Computed values

| Compound | Space group | System | Functional | Remark | Result | expt. |
|---|---|---|---|---|---|---|
| GaAlNAs | P3m1 | - | r²SCAN+D3(BJ) | - | electronic density of states near the Fermi level (within about 0.4 eV) 0.076 states/eV per atom | - |
| Ta2AsP | Imm2 | (010) surface, 6.8 Å film | revPBE | doubtful: it includes the strain energy of another functional's geometry | surface formation energy 2.3 J/m² | - |
| MgAl2 | P-3m1 | neutral Mg vacancy, 24-atom cell | PBEsol | - | average outward relaxation of the first-neighbor shell around the defect -0.022 Å; largest displacement magnitude among host-lattice atoms 0.060 Å | - |
| cupric oxide | P4₂/mmc, tetragonal | neutral interstitial O (Oᵢ), 32-atom simulation cell | PBEsol | - | largest displacement magnitude among host-lattice atoms 0.679 Å | - |
| lead tetrafluoride | I4/mmm, tetragonal | isolated sheet, N = 3 layers | r²SCAN+rVV10 | - | ionization energy 11.2 eV | - |
| PbCd | P6̄m2, hexagonal | (112̄0)-oriented surface, film 5.1 angstroms in thickness | PBEsol | - | calculated bandgap 0.0 eV | - |
| ilmenite magnesium titanate | - | - | PBEsol | - | average high-frequency dielectric constant 4.744; static refractive index n(0) averaged over directions 2.178; linear birefringence (e-ray index minus o-ray index) -0.301 | refractive index 2.19 (geikielite (hexagonal), mean index) |
| cadmium oxide | Fm3̄m, cubic | (001)-oriented surface, film 11.8 angstroms in thickness | PBEsol | - | electronic density of states near the Fermi level (within about 0.2 eV) 0.059 states/eV per atom | - |
| Co₅Fe₂ | C2/m, monoclinic | - | PBEsol | - | electronic density of states near the Fermi level (within about 0.2 eV) 0.949 states/eV per atom; spin polarization ratio near the Fermi energy -63.97 %; largest atomic spin magnetic moment 2.488 Bohr magnetons | - |
| BiSbGa₂Te₆ | Pm, monoclinic | isolated sheet, N = 2 layers | HSE06@PBE | doubtful | electron affinity χ 4.3 eV | - |
| rock salt titanium carbide | - | (001)-oriented surface, film 13.0 angstroms in thickness | PET-OMAD-S (machine-learned potential) | - | surface formation energy 2.0 J/m² | TiC (Fm-3m): mean surface energy 1.19 J/m² (polycrystal) |
| lithium cuprate | Immm, orthorhombic | (010)-oriented surface, film 5.4 angstroms in thickness | LDA | - | electronic density of states near the Fermi level (within about 0.2 eV) 0.190 states/eV per atom; spin polarization ratio near the Fermi energy 3.45 %; largest atomic spin magnetic moment 0.510 Bohr magnetons | - |